HSE06 ΔSCF on r2SCAN+rVV10 geometries gives a C atom (in C8H24HfN4; bonded to 3 H and N; C-N 1.48 Å; one of 2 alike) of reacted Hf(NMe2)4 (turned into C8H24ClHfN4 (with Cl from the slab, on Ge)) on Ge(100)-(2×1), with one Cl on each dimer atom (coverage 0.78 per nm²) (remark: not checked against measurements; other products may be lower) a core-level C 1s binding-energy shift (relative to C bonded to 3 H and N in gaseous Hf(NMe2)4, a mean over 8 such atoms) of -0.27 eV.
r2SCAN ΔSCF on HSE06 geometries predicts that an O atom (bonded to 3 Hf at 1.99 to 2.05 Å; 2.8 Å from the defect's centre; 1.5 Å into the amorphous HfO2 from the SiO2/HfO2 interface nearest the channel's upper face) at an O vacancy (charge 0; 0.9 Å into the amorphous HfO2 from the SiO2/HfO2 interface nearest the channel's upper face) in a stack of HfO2/SiO2 on Si(110) (remark: atoms' shifts narrowly missed their lab check; one small model of the interface) has a core-level O 1s binding-energy shift (relative to the same atom without the defect) of -0.08 eV.